Calculated properties

We ran mBEEF on ZrPdNiGa (space group F-43m) (with the lattice vectors of ZrPdNiSn) and found that its DOS within ~0.2 eV of EF is 0.727 states/eV per atom, its mean Fermi velocity ⟨vF⟩ is 3.864 10⁵ m/s and its maximum spin magnetic moment on a single atom is 0.000 μ_B. When Ni3Sn (space group P63/mmc) (+1.6% biaxial strain in the (0001) plane) is calculated with LDA+SOC, the DOS within ~0.2 eV of EF is 0.633 states/eV per atom. We ran WC on HgP2 (space group C2/m) and found that its DOS within ~0.2 eV of EF is 0.376 states/eV per atom and its mean Fermi velocity ⟨vF⟩ is 7.570 10⁵ m/s. We ran r²SCAN on AuAs (space group Cmcm) (on the lattice of AuSb) and found that its DOS within ~0.2 eV of EF is 0.445 states/eV per atom, its mean Fermi velocity ⟨vF⟩ is 5.850 10⁵ m/s, its Drude plasma energy ħω_p averaged over directions is 4.580 eV and its ρ0λ averaged over transport directions is 18.43 10⁻¹⁶ Ω m².